Task: estimate the r2SCAN+rVV10 result for the reaction Hf(tfac)* + Cl* + Htfac(g) → Hf(tfac)2* + HCl(g) (tfac = trifluoroacetylacetonate) at a top Hf atom (originally bonded to 4 O and 3 Cl) on chlorinated (-111)-oriented slab of monoclinic HfO2 with 9.2 × 10¹⁴ chlorine atoms per cm² (1.31 nm² cell) (remark: not checked against measurements; includes the strain of a crowded layer; may include a rearrangement of the surface).
Answer: ΔE_rxn for the ligand-uptake step -0.45 eV

Q: What does ωB97M-V//r2SCAN+rVV10 give for the reaction Si* + F* + Ga(NMe2)3(g) → Si(NMe2)* + GaF(NMe2)2(g) at a top Si atom (originally bonded to 3 O and 1 F) on α-cristobalite SiO2(101) with 4.9 F per nm² (1.63 nm² cell) (remark: not checked against measurements)?
A: The ΔE_rxn for the ligand-uptake step is -0.10 eV.

Task: estimate the rev-vdW-DF2//r2SCAN+rVV10 result for the reaction Zr(C2H5)* + F* + C2H6(g) → Zr(C2H5)2* + HF(g) at a top Zr atom (originally bonded to already come out onto the surface, 6.4 Å from its site, and has 6 F) on fluorinated (-111) surface of monoclinic ZrO2 with 18.0 F atoms per nm² (in a rebuilt form of the surface, 1.33 nm² cell) (remark: not checked against measurements; includes a rearrangement of the surface; the surface has many rebuilt forms, and lower ones may exist; the surface is metastable, as it has a lower form).
Answer: ΔE_rxn for the ligand-uptake step 2.36 eV

Q: What does r2SCAN+rVV10 give for the reaction Zn(dmae)* + F* + Hdmae(g) → Zn(dmae)2* + HF(g) (dmae = 2-dimethylaminoethoxide) at a top Zn atom (originally bonded to 4 F and 1 O) on fluorinated wurtzite ZnO(10-10) with 11.9 F/nm² (1.34 nm² cell) (remark: not checked against measurements; the surface is metastable, as it has a lower form)?
A: The ΔE_rxn for the ligand-uptake step is -0.36 eV.

Q: What does rev-vdW-DF2//r2SCAN+rVV10 give for the reaction CuBr* + PMe3(g) → CuBr(PMe3)* at the added Cu atom (originally bonded to 3 Cu) on Cu(111) with an adatom (1.37 nm² cell) (remark: not checked against measurements)?
A: The ΔE_rxn for the ligand-uptake step is -1.68 eV.

Task: estimate the r2SCAN+rVV10 result for the reaction GaCl3(PMe3)* + PMe3(g) → GaCl3(PMe3)2* at a top Ga atom (originally bonded to 3 O) on clean β-Ga2O3(010) surface (1.37 nm² cell) (remark: not checked against measurements; a state may be metastable; the surface is metastable, as it has a lower form).
Answer: ΔE_rxn for the ligand-uptake step -0.65 eV

Task: estimate the RPBE//r2SCAN+rVV10 result for the reaction Zr* + PMe3(g) → Zr(PMe3)* at a top Zr atom (originally bonded to 6 F) on ZrF4(100) in the β phase (1.54 nm² cell) (remark: not checked against measurements).
Answer: ΔE_rxn for the ligand-uptake step -0.58 eV

Q: What does r2SCAN+rVV10 give for the reaction In* + F* + Hhfac(g) → In(hfac)* + HF(g) at a top In atom (originally bonded to 3 O and 3 F) on fluorinated (111) surface of cubic bixbyite In2O3, 3.4 F atoms/nm² (1.78 nm² cell) (remark: not checked against measurements; a state may be metastable)?
A: The ΔE_rxn for the ligand-uptake step is -0.03 eV.

Q: What does RPBE//r2SCAN+rVV10 give for the reaction ZrI3* + F* + HI(g) → ZrI4* + HF(g) at a top Zr atom (originally bonded to 6 F) on ZrF4(100) in the β phase (1.54 nm² cell) (remark: not checked against measurements)?
A: The ΔE_rxn for the ligand-uptake step is -0.10 eV.

Q: What does rev-vdW-DF2//r2SCAN+rVV10 give for the reaction Al(CH3COO)2* + CH3COOH(g) → Al(CH3COO)3* + H* (on O) at a top Al atom (originally bonded to 3 O) on bare alpha-Al2O3(0001) (1.37 nm² cell) (remark: not checked against measurements; a state may be metastable)?
A: The ΔE_rxn for the ligand-uptake step is -2.30 eV.

Q: What does HSE06-D3(BJ)//r2SCAN+rVV10 give for the reaction Al(Me2amd)* + F* + H(Me2amd)(g) → Al(Me2amd)2* + HF(g) (Me2amd = N,N'-dimethylacetamidinate) at the added Al atom (originally bonded to 5 F) on AlF3/α-AlF3(01-12) with one AlF3 unit added (1.92 nm² cell) (remark: not checked against measurements; a state may be metastable)?
A: The ΔE_rxn for the ligand-uptake step is -0.21 eV.

Task: estimate the rev-vdW-DF2//r2SCAN+rVV10 result for the reaction Ga(NMe2)2* + F* + Ga(NMe2)3(g) → Ga(NMe2)3* + GaF(NMe2)2(g) at a top Ga atom (originally bonded to 5 F) on GaF3(01-12) at its fivefold site (2.01 nm² cell) (remark: not checked against measurements; a state may be metastable).
Answer: ΔE_rxn for the ligand-uptake step -0.46 eV

Q: What does r2SCAN+rVV10 give for the reaction Zn(acac)* + F* + Sn(acac)2(g) → Zn(acac)2* + SnF(acac)(g) at the added Zn atom (originally bonded to 5 F) on (110) surface of ZnF2 with one extra ZnF2 unit (1.65 nm² cell) (remark: not checked against measurements)?
A: The ΔE_rxn for the ligand-uptake step is -0.74 eV.

Task: estimate the RPBE//r2SCAN+rVV10 result for the reaction Zr* + Hdmae(g) → Zr(dmae)* + H* (on O) (dmae = 2-dimethylaminoethoxide) at a top Zr atom (originally bonded to 6 O) on clean m-ZrO2(-111) (1.33 nm² cell) (remark: not checked against measurements).
Answer: ΔE_rxn for the ligand-uptake step -0.67 eV

Task: estimate the HSE06-D3(BJ)//r2SCAN+rVV10 result for the reaction Ni(Me2amd)* + Cl* + H(Me2amd)(g) → Ni(Me2amd)2* + HCl(g) (Me2amd = N,N'-dimethylacetamidinate) at a top Ni atom (originally bonded to 5 Cl) on NiCl2(10-14) (1.44 nm² cell) (remark: not checked against measurements).
Answer: ΔE_rxn for the ligand-uptake step 0.41 eV

Q: What does HSE06-D3(BJ)//r2SCAN+rVV10 give for the reaction Y(Me2amd)* + F* + H(Me2amd)(g) → Y(Me2amd)2* + HF(g) (Me2amd = N,N'-dimethylacetamidinate) at a top Y atom (originally bonded to 8 F) on YF3(010) (1.66 nm² cell) (remark: not checked against measurements; a state may be metastable)?
A: The ΔE_rxn for the ligand-uptake step is 0.83 eV.

Task: estimate the HSE06-D3(BJ)//r2SCAN+rVV10 result for the reaction Ni* + F* + CH4(g) → Ni(CH3)* + HF(g) at a top Ni atom (originally bonded to 5 F) on NiF2(110) (1.20 nm² cell) (remark: not checked against measurements).
Answer: ΔE_rxn for the ligand-uptake step 2.31 eV

Task: estimate the rev-vdW-DF2//r2SCAN+rVV10 result for the reaction Al* + F* + H(Me2amd)(g) → Al(Me2amd)* + HF(g) (Me2amd = N,N'-dimethylacetamidinate) at a top Al atom (originally bonded to 4 F and 2 O) on AlOF (amorphous) (in a rebuilt form of the surface, 1.39 nm² cell) (remark: not checked against measurements; one site of one small amorphous model).
Answer: ΔE_rxn for the ligand-uptake step -0.35 eV

Task: estimate the r2SCAN+rVV10 result for the reaction In(OCH3)2* + F* + CH3OH(g) → In(OCH3)3* + HF(g) at a top In atom (originally bonded to 6 F) on InF3(01-12) facet (1.17 nm² cell) (remark: not checked against measurements).
Answer: ΔE_rxn for the ligand-uptake step 0.32 eV

Q: What does r2SCAN+rVV10 give for the reaction Li* + pyridine(g) → Li(py)* (py = pyridine) at a top Li atom (originally bonded to 5 F) on LiF(100) facet (1.18 nm² cell) (remark: not checked against measurements)?
A: The ΔE_rxn for the ligand-uptake step is -0.51 eV.

Q: What does HSE06-D3(BJ)//r2SCAN+rVV10 give for the reaction Sn(HCOO)* + F* + HCOOH(g) → Sn(HCOO)2* + HF(g) at a top Sn atom (originally bonded to 5 O and 1 F) on fluorinated rutile SnO2(110), with 9.3 F per nm² (1.29 nm² cell) (remark: not checked against measurements; a state may be metastable; sensitive to the slab's thickness)?
A: The ΔE_rxn for the ligand-uptake step is 0.80 eV.

Task: estimate the r2SCAN+rVV10 result for the reaction Y(CH3)* + F* + Al(CH3)3(g) → Y(CH3)2* + AlF(CH3)2(g) at a top Y atom (originally bonded to 3 O and 3 F) on fluorinated (111) surface of cubic bixbyite Y2O3, 3.1 F atoms/nm² (1.94 nm² cell) (remark: not checked against measurements; a state may be metastable).
Answer: ΔE_rxn for the ligand-uptake step 0.92 eV

Task: estimate the ωB97M-V//r2SCAN+rVV10 result for the reaction Hf* + F* + SiI4(g) → HfI* + SiFI3(g) at the added Hf atom (originally bonded to 6 F) on (100) surface of HfF4 with one extra HfF4 unit (1.52 nm² cell) (remark: not checked against measurements).
Answer: ΔE_rxn for the ligand-uptake step -0.20 eV

Task: estimate the r2SCAN+rVV10 result for the reaction Co* + CH3CN(g) → Co(CH3CN)* at a top Co atom (originally bonded to 5 Cl) on CoCl2(10-14) (1.49 nm² cell) (remark: not checked against measurements).
Answer: ΔE_rxn for the ligand-uptake step -0.83 eV